We ran r2SCAN on Rb2P5N (Fmmm) and found that its mean P NN distance is 1.800 Å.

When HgCP2 (P2_1/c) is calculated with r²SCAN+rVV10, the mean P NN distance is 1.644 Å.

We ran r2SCAN on InGa2BP4 (Cm) and found that its mean P NN distance is 2.128 Å.

When Sb3PS2Se4 (Cm) is calculated with rVV10, the mean P NN distance is 2.172 Å and the mean Sb NN distance is 2.658 Å.